Computed values

* Sr2AlNbO6 in P4/mmm: SevenNet-0 (machine-learned potential) (remark: without LO-TO splitting) highest phonon wavenumber at q = 0 (without LO–TO splitting) 726 cm⁻¹
* Ge4N4OS in Cm, #8, -3% equibiaxial strain in (001): HSE06@PBE computed minimum vertical band gap 4.325 eV
* AlIn4GaTe3Se3, free-standing 2D crystal, +1.5% equibiaxial in-plane strain: PBE computed VBM–CBM gap 1.2 eV
* BaInCrF7 in C2/c, #15: PBE+U average volume per atom 16 Å³/atom
* RbLaIrO4 in I4mm, #107: PBE average volume per atom 15 Å³/atom
* W3MoS4Te4 in Pm: r²SCAN+D3(BJ) a 6.105 Å, b-axis length 3.292 Å, lattice parameter c 13.40 Å, crystallographic density D_x 7.929 g/cm3, mean nearest-neighbor separation 2.523 Å, lattice angle β of the conventional cell 90.04 °
* Pt5TlSi in P4/mmm, #123, +2.25% equibiaxial strain in (001): PBEsol mean density of states in a window of roughly ±0.2 eV centred on E_F 0.565 states/eV per atom, energy difference ΔE with respect to the unstrained lattice 14.99 meV per atom, mean in-plane stress σ_∥ (positive = tensile) 6.216 GPa
* Na6Cl5I in Cmmm, #65: PBEsol largest I–ligand distance in the first coordination shell 3.057 Å
* Sc2InN3 in Immm, #71: PBEsol computed VBM–CBM gap 1.1 eV
* ordered Ge0.9Si0.1 in R3m, #160, +2% strain applied along the [11-20] axis: GFN1-xTB (tight binding) average volume per atom 24 Å³/atom
* rock-salt VC in Fm-3m, #225: PBE mean density of states in a window of roughly ±0.2 eV centred on E_F 0.531 states/eV per atom, Fermi velocity averaged over the Fermi surface 4.890 10⁵ m/s, arithmetic mean of the Voigt and Reuss shear moduli 212.3 GPa, Hill-averaged Young's modulus 518.2 GPa, stiffness matrix element C11 646.2 GPa, stiffness matrix element C12 140.2 GPa; vs measured: shear modulus = 163 GPa (polycrystal, 298 K), Young's modulus = 422 GPa
* Nb6AlSiC4 in P-6m2, #187: PBEsol average volume per atom 13 Å³/atom